Computed values

At the r2SCAN level, Ta on Hf's site next to interstitial H in HfZrO4 (Pc) (an ordered alloy, in its lowest form at each charge) (remark: not checked against measurements) shows a minimum principal component of the elastic dipole tensor for q = 0 (positive = expansive) of -3.7 eV, an intermediate principal elastic dipole component, charge 0 (sign convention: positive = expansive) of -0.4 eV and a highest principal component of the elastic dipole tensor, P_max (charge state 0, positive for expansion of the host) of 0.7 eV.

According to LAK on r²SCAN geometries, an In atom (bonded to 6 O at 2.12 to 2.38 Å) in amorphous In-Ga oxide (In:Ga = 1:2) (defect-free, quenched sample 3) (remark: such values missed their lab check, which had only other elements; a learned potential made the glass; the sign means little, as η is near 1) has a nuclear quadrupole interaction constant C_Q(¹¹⁵In) of 140 MHz.

According to LAK on r²SCAN geometries, an H atom (neighbours In at 1.98 Å (which has 5 O), In at 2.08 Å (4 O); nearest O at 2.63 and 2.67 Å) at an O vacancy holding two H (charge +2; as one H on metal and a hydroxyl; the missing O was bonded to 3 In and 1 Zn; nearest metals In at 2.1 Å, In at 2.1 Å, In at 2.6 Å, Zn at 2.9 Å and In at 3.2 Å) in a-In-Zn-O (cation ratio In:Zn = 2:1) (remark: such values missed their lab check, which had only other elements; a learned potential made the glass) has a ²H quadrupolar coupling constant (C_Q) of 0.030 MHz and an electric field gradient asymmetry parameter of 0.59.

At the r²SCAN+rVV10 level, antipolar orthorhombic (Pbca) ZrO2 with La on 6.25% of the cation sites and compensating vacancies on 1.56% of the O sites (clamped to the polar phase's (111) plane at +2% biaxial strain, in its own lowest orientation, one quasi-random Zr30La2O63 cell) (remark: not checked against measurements) shows a shortest edge length of the pseudo-cubic unit cell of 5.108 Å, an intermediate axis length of the pseudocubic unit cell of 5.161 Å and a longest edge of the pseudocubic cell of 5.327 Å.

At the r²SCAN+rVV10 level, ZnEt2 adsorbed on a free monolayer of MoSe2 (coverage 0.66 per nm², intact) shows a closest nonbonded contact between adsorbate Zn and surface Se of 3.66 Å.

At the LAK on r²SCAN geometries level, an O atom (bonded to 1 In and 2 Ga; 3.32 Å from the defect) at interstitial H (charge -1; as a hydroxyl; nearest metals In at 2.4 Å, In at 2.5 Å, In at 2.5 Å, In at 2.9 Å and Ga at 3.2 Å) in a-In-Ga-O (cation ratio In:Ga = 2:1) (remark: such values missed their lab check; a learned potential made the glass; it may ionize in a larger cell; metals trap two of the electrons, and in HSE06 such forms are almost never as stable as charge +1; includes a lasting rearrangement of the glass) shows an oxygen-17 quadrupolar coupling C_Q of 5.18 MHz.

At the HSE06 level, substitutional F at the O site in amorphous InGaZnO4 (mean over 3 sites with 2 In + 1 Ga around the defect's anion) (remark: a learned potential made the glass; not checked against measurements; a lower hop is often missed; one hop doesn't show how mobile it is; the sites that gave a value needn't be typical) shows a lowest single-jump migration energy of F (charge +1) of 1.90 eV.

According to HSE06 on r²SCAN+rVV10 geometries, ZnO in the flat-layer P6_3/mmc-type hexagonal structure (planarity imposed), with Li on 25% and In on 25% of cation sites (zero pressure, one Zn24Li12In12O48 SQS) (remark: not checked against measurements) has a relative energy (wurtzite phase = 0) of 53.6 meV per formula unit.